- SiH2Cl2 adsorbed on zinc-blende ZnS(110), with one H2S for each top Zn, a third of them split into SH and H, coverage 0.82 per nm², intact: r2SCAN+rVV10 smallest interatomic distance between non-bonded adsorbate Si and surface S atoms 3.46 Å, maximum adsorption-induced Si–Cl bond length change 0.022 Å, maximum adsorption-induced Si–H bond length change -0.003 Å